Q: What does r2SCAN+SOC give for Ti2SiC (#194)?
A: The density of states within about 0.2 eV of the Fermi level is 0.379 states/eV per atom.

Q: What does DFT (r2SCAN) give for Pb2Si3 (#12) (keeping the Sn2Si3 lattice)?
A: The density of states within about 0.2 eV of the Fermi level is 0.076 states/eV per atom.

Task: estimate the vdW-DF3-opt2 result for CaRhCu4 (F-43m) (on the lattice of CaAgCu4).
Answer: density of states within about 0.2 eV of the Fermi level 0.427 states/eV per atom

Q: What does WC give for LaCuSi (#194) (keeping the LaZnSi lattice)?
A: The density of states within about 0.2 eV of the Fermi level is 0.769 states/eV per atom.

Q: What does r2SCAN+D3(BJ)-ATM give for MoPt2-type WPt2 (+2% (001) biaxial strain)?
A: The density of states within about 0.2 eV of the Fermi level is 0.542 states/eV per atom, the mean Fermi velocity is 5.701 10⁵ m/s, the energy relative to the unstrained cell is 22.43 meV/atom and the mean in-plane stress, positive in tension is 11.47 GPa.

Task: estimate the HISS result for YRhZn (#63).
Answer: density of states within about 0.2 eV of the Fermi level 0.424 states/eV per atom

Q: What does HISS give for IrNiPb4 (P4/mmm)?
A: The density of states within about 0.2 eV of the Fermi level is 0.359 states/eV per atom.

Task: estimate the DFT (PBEsol) result for NiCu3 (Cmmm).
Answer: density of states within about 0.2 eV of the Fermi level 0.545 states/eV per atom, mean Fermi velocity 4.573 10⁵ m/s, Drude plasma energy (mean over directions) 6.004 eV and resistivity times mean free path, ρλ (mean over directions) 7.929 10⁻¹⁶ Ω m²

Task: estimate the hybrid DFT (HSE06) result for TiPtPd2 (#123) (keeping the HfPtPd2 lattice).
Answer: density of states within about 0.2 eV of the Fermi level 0.259 states/eV per atom and mean Fermi velocity 3.361 10⁵ m/s

Task: estimate the rev-vdW-DF2 result for hexagonal Pd2Ge (#189) (-2% (0001) biaxial strain).
Answer: density of states within about 0.2 eV of the Fermi level 0.224 states/eV per atom, energy relative to the unstrained cell 4.246 meV/atom and mean in-plane stress, positive in tension -2.277 GPa

Q: What does MS-PBEl give for Y3Cd2Ag (#123)?
A: The density of states within about 0.2 eV of the Fermi level is 0.745 states/eV per atom.

Q: What does hybrid DFT (HSE06) give for ordered Hg0.5Zn0.5SnTe2 (#12)?
A: The density of states within about 0.2 eV of the Fermi level is 0.333 states/eV per atom.

Q: What does hybrid DFT (HSE06) give for Ni4MgSb (#12)?
A: The density of states within about 0.2 eV of the Fermi level is 0.409 states/eV per atom.

Task: estimate the rSCAN result for L21 AuAgZn2.
Answer: density of states within about 0.2 eV of the Fermi level 0.227 states/eV per atom and mean Fermi velocity 14.93 10⁵ m/s

Q: What does DFT (r2SCAN) give for LaAuSn (#186) (+2% (0001) biaxial strain, out-of-plane dimension fixed) (remark: doubtful: the average over energy may be far from the value at the Fermi level itself, and can even change the other way)?
A: The density of states within about 0.2 eV of the Fermi level is 0.228 states/eV per atom.

Task: estimate the N12 result for Rh5Ge3 (#65).
Answer: density of states within about 0.2 eV of the Fermi level 0.429 states/eV per atom

Q: What does LDA+SOC give for VZr2S3Se3 (#156)?
A: The density of states within about 0.2 eV of the Fermi level is 0.342 states/eV per atom, the largest spin moment on one atom is 1.136 μB and the largest orbital moment on one atom, in size is 0.018 μB.

Q: What does r2SCAN+rVV10 give for Ti2CdN (#63)?
A: The density of states within about 0.2 eV of the Fermi level is 0.624 states/eV per atom.

Q: What does hybrid DFT (HSE06) give for Pt3ZnGa2 (#123)?
A: The density of states within about 0.2 eV of the Fermi level is 0.232 states/eV per atom.

Q: What does mBEEF give for MgPtPdSn (#47)?
A: The density of states within about 0.2 eV of the Fermi level is 0.344 states/eV per atom and the mean Fermi velocity is 8.751 10⁵ m/s.

Q: What does r2SCAN+SOC give for Zr2TiC (#187)?
A: The density of states within about 0.2 eV of the Fermi level is 0.577 states/eV per atom.

Task: estimate the TM result for BaPdZnIn (#160).
Answer: density of states within about 0.2 eV of the Fermi level 0.573 states/eV per atom and mean Fermi velocity 4.608 10⁵ m/s

Task: estimate the DFT (PBEsol) result for TiCo4Ga (#216) (keeping the LuCo4Ga lattice) (remark: doubtful).
Answer: density of states within about 0.2 eV of the Fermi level 1.406 states/eV per atom, spin polarisation near the Fermi level -47.73 % and largest spin moment on one atom 1.116 μB

Task: estimate the hybrid DFT (HSE06) result for ZrAl3-type Pd3In (#139) (under uniaxial strain of +2% in the [001] direction).
Answer: density of states within about 0.2 eV of the Fermi level 0.150 states/eV per atom, energy relative to the unstrained cell 1.571 meV/atom and uniaxial stress, positive in tension 1.510 GPa

Task: estimate the r2SCAN+SOC result for TiRh2Al (#139).
Answer: density of states within about 0.2 eV of the Fermi level 0.332 states/eV per atom and mean Fermi velocity 5.333 10⁵ m/s

Q: What does DFT-LDA give for TiNi4Cu (#216) (keeping the ScNi4Cu lattice) (remark: doubtful)?
A: The density of states within about 0.2 eV of the Fermi level is 0.640 states/eV per atom.

Task: estimate the optB86b-vdW result for Hf6PtAl2 (P-62m) (-1% biaxial strain in the (11-20) plane).
Answer: density of states within about 0.2 eV of the Fermi level 0.854 states/eV per atom

Q: What does hybrid DFT (HSE06) give for AgCuAl (#187)?
A: The density of states within about 0.2 eV of the Fermi level is 0.178 states/eV per atom, the mean Fermi velocity is 12.66 10⁵ m/s, the shear modulus (Hill average) is 48.92 GPa, the Young's modulus (Hill average) is 127.1 GPa, the elastic constant C11 is 192.8 GPa and the elastic constant C12 is 77.60 GPa.

Task: estimate the HSE12 result for ordered Ba2Sb0.5As0.5 (#123).
Answer: density of states within about 0.2 eV of the Fermi level 0.410 states/eV per atom, shear modulus (Hill average) 12.39 GPa, Young's modulus (Hill average) 32.30 GPa, elastic constant C11 43.17 GPa, elastic constant C12 24.82 GPa and elastic constant C13 14.36 GPa

Task: estimate the DFT (r2SCAN) result for fluorite-type PtSn2 (#225) (+1% (111) biaxial strain).
Answer: density of states within about 0.2 eV of the Fermi level 0.321 states/eV per atom, mean Fermi velocity 9.214 10⁵ m/s, energy relative to the unstrained cell 1.825 meV/atom and mean in-plane stress, positive in tension 1.337 GPa

Task: estimate the DFT-LDA result for NbPd (#129).
Answer: density of states within about 0.2 eV of the Fermi level 0.768 states/eV per atom and mean Fermi velocity 3.753 10⁵ m/s

Q: What does HISS give for Rh3Ru (#221)?
A: The density of states within about 0.2 eV of the Fermi level is 0.779 states/eV per atom and the mean Fermi velocity is 7.057 10⁵ m/s.